rutile SnO2, C substitutional on O (C_O), global-minimum configuration found for each charge state by r2SCAN (remark: not checked against measurements) → relaxation volume (charge -1, Fermi level at the valence band top) 8.2 Å³, relaxation volume (charge -1, Fermi level at the conduction band bottom) -0.4 Å³
cubic BAs (F-43m, no. 216), B vacancy (V_B), global-minimum configuration found for each charge state by HSE06 (remark: the spin is unsure; not checked against measurements) → relaxation volume (charge -1, Fermi level at the valence band top) -1.8 Å³, relaxation volume (charge -1, Fermi level at the conduction band bottom) -0.7 Å³, slope of the formation energy with tensile biaxial strain in the (001) plane (charge -1, Fermi level at the valence band top, minimum over orientations) -23 meV/%, slope of the formation energy with tensile biaxial strain in the (001) plane (charge -1, Fermi level at the valence band top, maximum over orientations) 120 meV/%, slope of the formation energy with tensile strain under uniaxial stress along [110] (charge -1, Fermi level at the valence band top, minimum over orientations) -11 meV/%, slope of the formation energy with tensile strain under uniaxial stress along [110] (charge -1, Fermi level at the valence band top, maximum over orientations) 59 meV/%
B3 AlAs, Si substitutional on Al paired with an interstitial H atom (Si_Al–H_i), global-minimum configuration found for each charge state by HSE06 (remark: the pair may not be bound; not checked against measurements) → relaxation volume (charge +2, Fermi level at the valence band top) 7.1 Å³, relaxation volume (charge +2, Fermi level at the conduction band bottom) 0.4 Å³, slope of the formation energy with tensile biaxial strain in the (001) plane (charge +2, Fermi level at the valence band top, minimum over orientations) -51 meV/%, slope of the formation energy with tensile biaxial strain in the (001) plane (charge +2, Fermi level at the valence band top, maximum over orientations) -27 meV/%, slope of the formation energy with tensile strain under uniaxial stress along [110] (charge +2, Fermi level at the valence band top, minimum over orientations) -42 meV/%, slope of the formation energy with tensile strain under uniaxial stress along [110] (charge +2, Fermi level at the valence band top, maximum over orientations) -6 meV/%
4H-SiC, Cd substitutional on Si (Cd_Si), global-minimum configuration found for each charge state by HSE06 (remark: not checked against measurements) → relaxation volume (charge -1, Fermi level at the valence band top) 10.8 Å³, relaxation volume (charge -1, Fermi level at the conduction band bottom) 10.4 Å³, slope of the formation energy with tensile biaxial strain in the (001) plane (charge -1, Fermi level at the valence band top) -220 meV/%, slope of the formation energy with tensile strain under uniaxial stress along [100] (charge -1, Fermi level at the valence band top, minimum over orientations) -125 meV/%, slope of the formation energy with tensile strain under uniaxial stress along [100] (charge -1, Fermi level at the valence band top, maximum over orientations) -68 meV/%